First-principles data

[r2SCAN+rVV10] Y2InSe in Cmcm: electric field gradient V_zz at In = -8.34 ×10²¹ V/m², EFG asymmetry (In) = 0.49, abs(C_Q) for In = 156 MHz, highest ν_NQR(In) = 25.4 MHz, electric field gradient V_zz at Se = -7.12 ×10²¹ V/m², EFG asymmetry (Se) = 0.15